Calculations on triclinic CoSn2O6 (P-1) with r2SCAN+U+rVV10 yield a net spin moment of 0.0 Bohr magnetons per atom. With r2SCAN+rVV10, we obtain for Rb12GaGe4VS18 (Cm) a net spin moment of 0.0 Bohr magnetons per atom. Calculations on NaTlRhMo2O3(PO4)3 (P1) with r2SCAN+U yield a net spin moment of 0.0 Bohr magnetons per atom. With DFT-r2SCAN, we obtain for tetragonal NiPdSi (P4/nmm) a net spin moment of 0.0 Bohr magnetons per atom. With DFT-r2SCAN, we obtain for orthorhombic SrAu5Al2As (Pmm2) a net spin moment of 0.0 Bohr magnetons per atom. With r2SCAN+rVV10, we obtain for Cs7Pb7O9(BO3) (R3) a net spin moment of 0.0 Bohr magnetons per atom. With DFT-r2SCAN, we obtain for rhombohedral AlBPN (R3m) a net spin moment of 0.0 Bohr magnetons per atom. Calculations on monoclinic LaAlO3 (P21/m) with DFT-r2SCAN yield a net spin moment of 0.0 Bohr magnetons per atom. With r2SCAN+U+rVV10, we obtain for orthorhombic Ba4ZnScRuMoO12 (Pmmn) a net spin moment of 0.0 Bohr magnetons per atom. Calculations on triclinic Cs8MnGa7O16(OH)4 (P1) with r2SCAN+rVV10 yield a net spin moment of 0.0 Bohr magnetons per atom. With r2SCAN+U, we obtain for monoclinic Er8Mn3Mo5O28 (C2) (remark: 4f moments left out; the magnetic order is undecided) a net spin moment of 0.0 Bohr magnetons per atom. Calculations on tetragonal TiW2Ni (P42/mmc) with DFT-r2SCAN yield a net spin moment of 0.0 Bohr magnetons per atom. With DFT-r2SCAN, we obtain for triclinic Sr3IrO5 (P-1) (remark: the magnetic order is undecided) a net spin moment of 0.1 Bohr magnetons per atom. With r2SCAN+rVV10, we obtain for trigonal ZrWSe4 (P3) (remark: the magnetic order is undecided) a net spin moment of 0.0 Bohr magnetons per atom. Calculations on CuGe3 (P63/mmc) with DFT-r2SCAN yield a net spin moment of 0.0 Bohr magnetons per atom. Calculations on triclinic FeNi2Au (P-1) with DFT-r2SCAN yield a net spin moment of 1.1 Bohr magnetons per atom. Calculations on orthorhombic Mo3CrC3 (Amm2) with DFT-r2SCAN yield a net spin moment of 0.0 Bohr magnetons per atom. Calculations on monoclinic Ru2WO6 (P21/c) with DFT-r2SCAN (remark: the magnetic order is undecided) yield a net spin moment of 0.1 Bohr magnetons per atom. Calculations on TaVO4F2 (P1) with DFT-r2SCAN yield a net spin moment of 0.0 Bohr magnetons per atom. With r2SCAN+rVV10, we obtain for monoclinic MgMn2Rh2P4 (P21/m) a net spin moment of 0.3 Bohr magnetons per atom. With r2SCAN+rVV10, we obtain for Cu2Sn2O5 (P1) a net spin moment of 0.0 Bohr magnetons per atom. Calculations on monoclinic CuGa3O6 (P2/m) with DFT-r2SCAN (remark: the magnetic order is undecided) yield a net spin moment of 0.1 Bohr magnetons per atom. Calculations on CoNi2Zn2P2S2 (R-3m) with r2SCAN+rVV10 (remark: the magnetic order is undecided) yield a net spin moment of 0.2 Bohr magnetons per atom. Calculations on V3CoNi2Si3 (Amm2) with DFT-r2SCAN yield a net spin moment of 0.0 Bohr magnetons per atom. Calculations on MgVCoPd5 (P4/mmm) with DFT-PBEsol yield a net spin moment of 0.2 Bohr magnetons per atom. With r2SCAN+U+rVV10, we obtain for triclinic LiVOF3 (P-1) (remark: the magnetic order is undecided) a net spin moment of 0.2 Bohr magnetons per atom. With r2SCAN+rVV10, we obtain for trigonal Bi2Zn2Mn3In4Te8 (P-3m1) a net spin moment of 0.0 Bohr magnetons per atom. Calculations on orthorhombic CuInGe2P4 (P212121) with r2SCAN+rVV10 yield a net spin moment of 0.0 Bohr magnetons per atom. Calculations on monoclinic HfTaMoSe6 (C2) with r2SCAN+rVV10 yield a net spin moment of 0.0 Bohr magnetons per atom. With DFT-r2SCAN, we obtain for tetragonal MgVO2 (I41/amd) a net spin moment of 0.0 Bohr magnetons per atom. Calculations on Re4Os5B (P2/m) with DFT-r2SCAN yield a net spin moment of 0.0 Bohr magnetons per atom. With r2SCAN+rVV10, we obtain for triclinic LaVS4 (P-1) a net spin moment of 0.0 Bohr magnetons per atom.